heavily doped GaAs (F-43m) with 3.12% substitution of As by Te ([Te] = 6.9×10²⁰ cm⁻³), periodic neutral impurities, r2SCAN lattice of the undoped host
functional: DFT (r2SCAN)
remark: not checked against measurements
change in the Fermi level's height above the CBM on including SOC (rigid bands of the undoped host filled with as many electrons): -0.001 eV

gaseous SiMe(OMe)⁻, doublet, anion of: methoxo(methyl)silicon
functional: ωB97X-D3(BJ)
remark: more diffuse functions might bind the anion more; the ion is at best metastable
zero-point energy: 2.096 eV